{"formula": "MgCd2Zn3S3Se3", "sg": "P31m", "xc": "r2SCAN+rVV10", "B_0 [GPa]": 62}